Calculated properties

a free-standing (-111) film of 6 cation layers cut from monoclinic (P21/c) ZrO2, bare, doped with 1 Ge for Zr per 44 Å² cell, dopants in the second cation layer by r2SCAN+rVV10 (remark: not checked against measurements) → average bond-vector change from doping in cation layer 1, counting from the doped side 0.12 Å, average bond-vector change from doping in cation layer 2, counting from the doped side 0.25 Å, average bond-vector change from doping in cation layer 3, counting from the doped side 0.12 Å, average bond-vector change from doping in cation layer 4, counting from the doped side 0.06 Å, average bond-vector change from doping in cation layer 5, counting from the doped side 0.03 Å, average bond-vector change from doping in cation layer 6, counting from the doped side 0.02 Å
free-standing (001) slab of monoclinic (P21/c) Hf0.5Zr0.5O2 with 6 cation layers, Hf and Zr in alternate planes, 2×1 cell, bare, doped with 1 Ce for Hf per 53 Å² cell, dopants in the outermost cation layer at the face with the lower vacuum level before doping by r2SCAN+rVV10 (remark: not checked against measurements) → mean change on doping in the bond vectors of cation layer 1, counted from the face with the higher vacuum level before doping 0.00 Å, mean change on doping in the bond vectors of cation layer 2, counted from the face with the higher vacuum level before doping 0.00 Å, mean change on doping in the bond vectors of cation layer 3, counted from the face with the higher vacuum level before doping 0.01 Å, mean change on doping in the bond vectors of cation layer 4, counted from the face with the higher vacuum level before doping 0.01 Å, mean change on doping in the bond vectors of cation layer 5, counted from the face with the higher vacuum level before doping 0.05 Å, mean change on doping in the bond vectors of cation layer 6, counted from the face with the higher vacuum level before doping 0.14 Å
freestanding HfO2 membrane with (001) faces and 6 cation layers, derived from the polar oIII polymorph (Pca2_1), polar axis along c, 1×2 supercell (52 Å²) with 2 OH⁻ adsorbed on the positive surface and 2 H⁺ on the negative, 1 Zr substituting for Hf in the negative surface's outermost cation layer by r2SCAN+rVV10 (remark: not checked against measurements) → dopant-induced mean bond-vector change of cation layer 1 (layers counted from the polarization's positive face) 0.00 Å, dopant-induced mean bond-vector change of cation layer 2 (layers counted from the polarization's positive face) 0.00 Å, dopant-induced mean bond-vector change of cation layer 3 (layers counted from the polarization's positive face) 0.00 Å, dopant-induced mean bond-vector change of cation layer 4 (layers counted from the polarization's positive face) 0.00 Å, dopant-induced mean bond-vector change of cation layer 5 (layers counted from the polarization's positive face) 0.01 Å, dopant-induced mean bond-vector change of cation layer 6 (layers counted from the polarization's positive face) 0.02 Å